DFT results

r²SCAN run on Mn8Os2SiGe in C2/m finished: volumetric mass density = 9.327 g cm⁻³, average nearest-neighbor distance = 2.625 Å, unit cell dimension a = 7.848 Å, b-axis length = 7.797 Å, cell length c = 5.706 Å, lattice parameter β (conventional cell) = 110.1 deg
HSEsol run on Co₃PtNi₂(112̄0) slab in P3m1, t_film = 6.4 Å finished: magnetic moment = 1.37 μ_B/atom
r²SCAN run on Cs₈K₂Cu₂O₄TeS in I4/mmm finished: volume = 35.0 Å³/atom
MACE-MPA-0 (machine-learned potential) run on Ta3Cr8Ga in P3m1, Fe substituting for Cr (site 2 of 4), 1 in 24 finished: energy of substitution = -0.09 eV